Formula  Theory  Valence offset (film less substrate) [eV]  Conduction offset (film less substrate) [eV]
Pna21 ZnCl2(010) on I-43m Ca4Al6O13(100)  r2SCAN+rVV10 with HSE06 band edges  -1.17  -1.20
tetragonal Ba3In2O6(001)/hexagonal MnTe(10-10) junction  r2SCAN+rVV10 with HSE06 band edges  0.00  1.05